{"formula": "cubic lutetia", "case": "temperature: 295", "xc": "DFT (r2SCAN)", "lattice contribution to the c-axis thermal conductivity at 295 K from Boltzmann transport theory at the r2SCAN level [W/(m·K)]": 14.09}